{"formula": "porous OSG (SiCOH) network of composition Si27C18O45H54 with three Si atoms for every two methyl groups", "case": "reaction Si-CH3 + H2S → Si-SH + CH4 of one molecule with one Si-CH3 bond, in the product state for a single 1.84 Å bond selected for its low transition-state energy, attacked Si coordinated by 3 O and 1 C, leaving C by 3 H and 1 Si at 111°, 111° and 112° to that bond", "xc": "r2SCAN+rVV10", "remark": "the glass is a bond-switching model", "net charge on the attacked Si by Bader partitioning [e]": 3.14, "Bader charge on the S atom of the molecule [e]": -0.66}
{"formula": "bixbyite In2O3", "sg": "Ia-3", "case": "Zn on In's site next to interstitial H, on the In site with 6 O neighbours at a mean 2.19 Å, net spin 1 μB at charge +1 and 0 μB at charge 0, in a metastable form at charge 0", "xc": "r²SCAN", "remark": "such values missed their lab check", "effective vibrational energy ħΩ of the charge +1 state along the +1/0 configuration coordinate [meV]": 32, "Franck–Condon energy EFC in final charge state 0, from the ground-state geometry of initial charge state +1 [eV]": 0.49, "Huang–Rhys factor on the q = 0 potential energy surface, starting from the q = +1 structure": 10, "effective vibrational energy ħΩ of the charge 0 state along the +1/0 configuration coordinate [meV]": 37, "FWHM at 0 K of the luminescence from electron capture by a centre of charge +1 [eV]": 0.39}
{"formula": "C diffusion along the coincidence interface of Ru(0001) with β-Si3N4(0001)", "case": "coincidence-site match of 25:3 surface cells, θ = 30°, Si3N4 strain 2.6%, 2.6%", "xc": "GGA-PBEsol", "remark": "the same calculation in r2SCAN missed its lab check; an idealized interface", "energy of C in the substitutional position above its ground-state configuration there [eV]": 1.39, "relative energy of interstitial C, referenced to the most stable C state there [eV]": 0.00}
{"formula": "bare TiN(100)", "case": "reaction N2H4 → NHNH2* + H* (dissociative adsorption), 1.16 nm² cell", "xc": "RPBE//r2SCAN+rVV10", "remark": "not checked against measurements; its electronic state is in doubt", "ΔE_ads before reaction (negative if bound) [eV]": -0.27, "reaction energy relative to the separated reactants [eV]": 0.49, "reaction energy relative to the separated reactants, product at the best site found [eV]": -0.01}
{"formula": "amorphous In-Zn mixed oxide with a molar In-to-Zn ratio of 1:1", "case": "O atom (bonded to 2 In and 2 Zn; 2.75 Å from the defect) at an O vacancy (charge +2; the missing O was bonded to 2 In and 2 Zn; nearest metals In at 2.2 Å, Zn at 2.3 Å, Zn at 2.5 Å, In at 2.7 Å and Zn at 2.9 Å)", "xc": "r²SCAN", "remark": "such values missed their lab check; a learned potential made the glass; includes a lasting rearrangement of the glass", "¹⁷O quadrupole coupling C_Q (eQV_zz/h) [MHz]": 3.38, "η (EFG)": 0.50}
{"formula": "amorphous Ga-Zn mixed oxide with a molar Ga-to-Zn ratio of 5:1", "case": "O atom (bonded to 2 Ga and 2 Zn; 3.34 Å from the defect) at an O vacancy (charge 0; the missing O was bonded to 3 Ga; nearest metals Ga at 1.6 Å, Ga at 1.7 Å, Ga at 2.3 Å, Ga at 3.2 Å and Ga at 3.3 Å)", "xc": "HSE06 on r2SCAN geometries", "remark": "such values missed their lab check; a learned potential made the glass; includes a lasting rearrangement of the glass", "¹⁷O quadrupole coupling C_Q (eQV_zz/h) [MHz]": -3.67}
{"formula": "wurtzite GaN", "case": "defect pair of a substitutional Ge impurity at the Ga site and a vacancy on the N sublattice, M_tot = 0 μ_B at q = +2, M_tot = 1 μ_B at q = +1, metastable state at q = +1", "xc": "DD-r2SCAN", "remark": "the pair isn't bound at some charges; such values missed their lab check", "PL FWHM (0 K, hole capture, initial charge +1) [eV]": 0.37}
{"formula": "PdSi", "sg": "Pnma", "case": "MnP-type structure, axes b < a < c, in shear on (010) along [100], other stresses relaxed", "xc": "r²SCAN", "remark": "this method missed its lab check", "theoretical shear strength at the first true-stress peak [GPa]": 8.99, "ratio of ideal shear strength to shear modulus": 0.110}